{"compound": "amorphous Ga-Zn oxide (Ga:Zn = 2:1)", "system": "Ga atom (with a share of the trapped electrons; neighbours O at 1.86, 1.86 and 1.97 Å; nearest metal Ga at 2.57 Å; 1.44 Å from the defect) at an O vacancy (charge 0; the missing O was bonded to 2 Ga and 1 Zn; nearest metals Ga at 1.4 Å, Zn at 1.7 Å, Ga at 1.8 Å, Zn at 3.3 Å and Ga at 3.5 Å)", "method": "LAK on r²SCAN geometries", "remark": "such values missed their lab check; a learned potential made the glass; the sign means little, as η is near 1", "⁷¹Ga QCC (C_Q) [MHz]": -20.8, "electric field gradient asymmetry parameter": 0.98}
{"compound": "amorphous 2:3:1 indium-gallium-zinc oxide", "system": "Ga atom (bonded to 5 O; 3.97 Å from the defect) at an O vacancy holding one H (charge -1; as H on metal; the missing O was bonded to 3 In; nearest metals In at 1.8 Å, In at 2.3 Å, In at 2.5 Å, Zn at 2.9 Å and Ga at 3.0 Å)", "method": "LAK on r²SCAN geometries", "remark": "such values missed their lab check; a learned potential made the glass; metals trap two of the electrons, and in HSE06 such forms are almost never as stable as charge +1", "⁷¹Ga QCC (C_Q) [MHz]": -8.9}
{"compound": "amorphous Ga-Zn oxide (Ga:Zn = 5:1)", "system": "Ga atom (bonded to 4 O at 1.85 to 1.88 Å), defect-free, quenched sample 6", "method": "LAK on r²SCAN geometries", "remark": "such values missed their lab check; a learned potential made the glass", "⁷¹Ga QCC (C_Q) [MHz]": 13.5}
{"compound": "amorphous In-Ga-Zn oxide (In:Ga:Zn = 1:2:1)", "system": "Ga atom (bonded to 4 O; 2.94 Å from the defect) at an O vacancy holding two H (charge +2; as one H on metal and a hydroxyl; the missing O was bonded to 2 Ga and 1 Zn; nearest metals Ga at 1.7 Å, Zn at 2.1 Å, Ga at 2.9 Å, Ga at 3.1 Å and Zn at 3.3 Å)", "method": "HSE06 on r²SCAN geometries", "remark": "such values missed their lab check; a learned potential made the glass; includes a lasting rearrangement of the glass", "⁷¹Ga QCC (C_Q) [MHz]": -17.2}
{"compound": "a-Ga2O3", "system": "Ga atom (bonded to 5 O; 3.06 Å from the defect) at interstitial H (charge -1; as a hydroxyl; nearest metals Ga at 2.5 Å, Ga at 2.6 Å, Ga at 3.1 Å, Ga at 3.1 Å and Ga at 3.2 Å)", "method": "LAK on r²SCAN geometries", "remark": "such values missed their lab check; a learned potential made the glass; metals trap two of the electrons; includes a lasting rearrangement of the glass", "⁷¹Ga QCC (C_Q) [MHz]": -20.6}
{"compound": "amorphous ternary oxide containing indium and gallium in a mole ratio of 1 to 5", "system": "Ga atom (bonded to 4 O and 1 H; to 4 O without the defect; 1.76 Å from the defect) at an O vacancy holding one H (charge +1; as H on metal; the missing O was bonded to 3 Ga; nearest metals Ga at 1.8 Å, Ga at 1.9 Å, Ga at 2.2 Å, Ga at 3.6 Å and Ga at 3.8 Å)", "method": "LAK on r²SCAN geometries", "remark": "such values missed their lab check; a learned potential made the glass", "⁷¹Ga QCC (C_Q) [MHz]": -19.6}
{"compound": "amorphous ternary oxide containing gallium and zinc in a mole ratio of 1 to 1", "system": "Ga atom (bonded to 4 O; 3.17 Å from the defect) at interstitial H (charge -1; as a hydroxyl; nearest metals Zn at 2.4 Å, Ga at 2.4 Å, Zn at 2.4 Å, Zn at 2.6 Å and Ga at 3.2 Å)", "method": "LAK on r²SCAN geometries", "remark": "such values missed their lab check; a learned potential made the glass; metals trap two of the electrons; includes a lasting rearrangement of the glass", "⁷¹Ga QCC (C_Q) [MHz]": 16.4}
{"compound": "amorphous ternary oxide containing indium and gallium in a mole ratio of 2 to 1", "system": "Ga atom (bonded to 4 O; 3.67 Å from the defect) at interstitial H (charge -1; as H on metal; nearest metals In at 1.7 Å, In at 2.7 Å, In at 2.9 Å, In at 3.3 Å and In at 3.4 Å)", "method": "LAK on r²SCAN geometries", "remark": "such values missed their lab check; a learned potential made the glass; usually not the lowest form at this charge; includes a lasting rearrangement of the glass", "⁷¹Ga QCC (C_Q) [MHz]": 15.6}